DFT results

With HSE06, we obtain for Nb$_{5}$Ag [Cmmm, orthorhombic] ([100] axis strained uniaxially by -3%) an average DOS within approximately ±0.2 eV of the Fermi level of 0.749 states/eV per atom, a strain energy E$_{s}$ of 2.865 meV per atom and an applied uniaxial stress (σ > 0 for tension) of -2.062 GPa.

With r²SCAN+D4, we obtain for AuPS2 [Cm] (+2.4% uniaxial strain along [001], other dimensions held) a strain energy E$_{s}$ of 2.586 meV per atom and an applied uniaxial stress (σ > 0 for tension) of 1.668 GPa.